Computed values

## Ti2ZnGa3 (Cmmm, #65)
DFT (r2SCAN) results
mean Ti Bader volume: 11.4 Å³
mean Zn Bader volume: 15.2 Å³
mean Ga Bader volume: 17.7 Å³

## LaPd2Si2 (P4/nmm, #129)
DFT (r2SCAN) results
bare plasma frequency ω_pl: 4.53 eV
Fermi velocity v_F (rms): 5.21 ×10⁵ m/s
ρλ: 13.3 ×10⁻¹⁶ Ω m²
lowest free-carrier plasma energy: 2.85 eV
maximum plasma frequency: 5.17 eV
electrical resistivity times electron mean free path (ρ·λ) for transport along the best axis: 10.5 ×10⁻¹⁶ Ω m²

## antiperovskite Co3InN
DFT (r2SCAN) results
remark: metallic, and in good metals electrons carry most of the heat
κ_e at 300 K (Wiedemann–Franz, PBEsol): 25 W m-1 K-1
bulk modulus divided by modulus of rigidity: 2.03
longitudinal sound velocity: 6.25 km/s
transverse sound velocity: 3.41 km/s
mean acoustic wave velocity: 3.80 km/s
characteristic Debye temperature Θ: 507 K
minimum lattice contribution to the thermal conductivity: 1.5 W m-1 K-1

## Y2Al2Ge2C (I4/mmm)
DFT (r2SCAN) results
interband ε_2 at 3 eV: 12
interband ε_2 at 5 eV: 11

## Rb2EuCdBi2 (P-4m2, #115)
r2SCAN+rVV10 results
V/N: 39.0 Å³ per atom

## Ni5CuAl2 (I4/mmm, #139)
DFT (r2SCAN) results
magnitude of the Al quadrupole coupling constant: 1.70 MHz
highest NQR transition frequency for Al: 0.499 MHz

## KYGeSe3 (P2_1/m, #11)
r2SCAN+rVV10 results
conduction-band effective mass along b: 0.15 mₑ
effective electron mass at 4° to the a direction: 1.3 mₑ
m_e* (4° from c*): 20 mₑ

## CuN4O10 (P21/m)
r2SCAN+rVV10 results
computed slope of the minimum direct gap vs. ln(V/V_0): -0.29 eV
volume dependence of the magnetic moment, ∂ln m/∂ln V: 0.03
bulk modulus (K): 24.4 GPa

## Rb2CeNp2S6 (C2/m, #12)
r2SCAN+rVV10 results
electron effective mass: 1.80 mₑ

## C15H15NO4S (P-1, #2)
r2SCAN+rVV10 results
distance between the nearest hydrogen and nitrogen atoms: 1.02 angstrom
distance between the nearest carbon and hydrogen atoms: 1.08 angstrom
distance between the nearest carbon and oxygen atoms: 1.22 angstrom
smallest carbon–carbon separation d_min: 1.38 angstrom
distance between the nearest oxygen and sulfur atoms: 1.43 angstrom

## Li2Cd2O3 (C2/m)
DFT (r2SCAN) results
energy above the convex hull: 55 meV per atom
atomization energy per atom: 3.49 eV/atom
density: 5.77 g/cm³

## CaCuMg30O32 (P4/mmm, #123)
DFT (r2SCAN) results
ab-plane hole mass: 30 mₑ

## EuPt2InSi (P4/nmm, #129)
DFT (r2SCAN) results
electron occupation of the 5s subshell per indium atom: 1.1
centre of gravity of the occupied In 5s states with respect to the Fermi energy: -6.01 eV
electron occupation of the 5p subshell per indium atom: 2.1
centre of gravity of the occupied In 5p states with respect to the Fermi energy: -3.45 eV
electron occupation of the 3p subshell per silicon atom: 2.7
centre of gravity of the occupied Si 3p states with respect to the Fermi energy: -4.24 eV

## LaScNi2 (Amm2, #38)
DFT (r2SCAN) results
La-5d N(E_F) per eV per La atom: 0.67
La-4f N(E_F) per eV per La atom: 0.10
Sc-3d N(E_F) per eV per Sc atom: 0.79
Ni-3d N(E_F) per eV per Ni atom: 0.27

## Sr2IrZn3Ge4 (P-4m2, #115)
DFT (r2SCAN) results
formation energy per atom: -0.40 eV/atom

## Eu(BF4)Cl (Pmn21)
DFT (r2SCAN) results
magnitude of the B quadrupole coupling constant: 0.232 MHz
highest NQR transition frequency for B: 0.126 MHz
V_zz at the Cl nucleus: 0.88 ×10²¹ V/m²
η_Q(Cl): 0.44
magnitude of the Cl quadrupole coupling constant: 1.74 MHz
highest NQR transition frequency for Cl: 0.895 MHz